Computed values

Within PBE, Nb2Si (space group Fm-3m) is found to have a DOS within ~0.2 eV of E_F of 0.764 states/eV per atom, a Fermi-surface average of v_F of 5.080 10⁵ m/s, an arithmetic mean of the Voigt and Reuss shear moduli of 23.26 GPa and an isotropic Young's modulus in the Voigt–Reuss–Hill (VRH) scheme of 66.47 GPa.
Within r2SCAN+rVV10, Ag1 Cu1 Sn1 (space group No. 156) is found to have a DOS within ~0.2 eV of E_F of 0.311 states/eV per atom.
Si4 Ta1 Ti1 (space group No. 22) (under biaxial strain of +1% in the (010) plane) was studied in PBEsol, where its DOS within ~0.2 eV of E_F equals 0.268 states/eV per atom, its E_strained − E_unstrained equals 4.083 meV per atom and its average in-plane stress (tensile positive) equals 4.784 GPa.
C11b moly disilicide (under biaxial strain of -1% in the (110) plane) was studied in PBE, where its DOS within ~0.2 eV of E_F equals 0.083 states/eV per atom, its E_strained − E_unstrained equals 4.756 meV per atom and its average in-plane stress (tensile positive) equals -5.619 GPa.
Co1 Fe1 Ni1 (space group No. 107) (under biaxial strain of -1% in the (100) plane) was studied in PBEsol, where its DOS within ~0.2 eV of E_F equals 1.123 states/eV per atom, its Fermi-surface average of v_F equals 2.618 10⁵ m/s, its spin polarization near the Fermi level equals -66.78 % and its largest atomic spin magnetic moment equals 2.540 μB.
Within PBEsol, Rh3Cu3Al2 (space group R-3m) is found to have a DOS within ~0.2 eV of E_F of 0.741 states/eV per atom.
Within PBE, InSi2N (space group P63/mmc) (remark: doubtful) is found to have a DOS within ~0.2 eV of E_F of 0.270 states/eV per atom.
tetragonal La2CoO4 (space group No. 139) (uniaxial [100] strain of +2%) was studied in PW91, where its DOS within ~0.2 eV of E_F equals 0.433 states/eV per atom, its spin polarization near the Fermi level equals -65.65 % and its largest atomic spin magnetic moment equals 1.853 μB. Measurements on unstrained La2CoO4 (phase not stated) find an ordered moment of 2.9 μB (single crystal, for Co, same in both magnetic phases, not corrected for zero-point reduction, neutron diffraction).
Within PBEsol, purple plague (gold dialuminide) is found to have a DOS within ~0.2 eV of E_F of 0.303 states/eV per atom, a Fermi-surface average of v_F of 10.90 10⁵ m/s and a melting point of 1218 K. Experiment gives it a melting point of 1060 °C (CaF2 type).
Within rev-vdW-DF2, Ge (space group Ia-3) is found to have a DOS within ~0.2 eV of E_F of 0.214 states/eV per atom and an E − E(diamond structure) of 98.73 meV per atom.
Within r2SCAN, Al2 Ga1 (space group No. 164) (uniaxial [0001] strain of +1.5%) is found to have a DOS within ~0.2 eV of E_F of 0.357 states/eV per atom, a Fermi-surface average of v_F of 15.01 10⁵ m/s, an E_strained − E_unstrained of 1.607 meV per atom and a uniaxial stress σ (positive in tension) of 2.070 GPa.
zirconium(IV) telluride (space group No. 164) was studied in LDA, where its DOS within ~0.2 eV of E_F equals 0.344 states/eV per atom and its Fermi-surface average of v_F equals 5.354 10⁵ m/s.
Cu1 F4 Sb1 (space group No. 65) (pressure: 12 GPa) was studied in PBE (remark: doubtful), where its DOS within ~0.2 eV of E_F equals 0.473 states/eV per atom.
Within vdW-DF-cx, YNi2B2C (space group I4/mmm) (+2% biaxial strain in the (001) plane, other dimensions held) is found to have a DOS within ~0.2 eV of E_F of 0.479 states/eV per atom, an E_strained − E_unstrained of 11.73 meV per atom and an average in-plane stress (tensile positive) of 7.937 GPa.
Na (space group Im-3m) was studied in optB88-vdW, where its DOS within ~0.2 eV of E_F equals 0.447 states/eV per atom and its Fermi-surface average of v_F equals 10.99 10⁵ m/s.
PdNiSi (space group F-43m) was studied in PBEsol, where its DOS within ~0.2 eV of E_F equals 0.584 states/eV per atom and its Fermi-surface average of v_F equals 6.938 10⁵ m/s.